formula, symmetry, functional, result
HgSr2F6, Immm, r2SCAN, nearest-neighbour bond length d(Hg–F) 2.42 Å; nearest-neighbour bond length d(Sr–F) 2.49 Å
UBeSr2S5, Cmc2_1, r2SCAN, nearest-neighbour bond length d(Be–S) 2.02 Å; nearest-neighbour bond length d(U–S) 2.64 Å; nearest-neighbour bond length d(Sr–S) 2.94 Å
LaPdSn3, Cmmm, r2SCAN, nearest-neighbour bond length d(Pd–Sn) 2.59 Å; nearest-neighbour bond length d(La–Sn) 3.46 Å
C8H11N5O3, P-1, r2SCAN+rVV10, nearest-neighbour bond length d(H–N) 1.02 Å; nearest-neighbour bond length d(C–H) 1.08 Å; nearest-neighbour bond length d(C–O) 1.23 Å; nearest-neighbour bond length d(C–N) 1.32 Å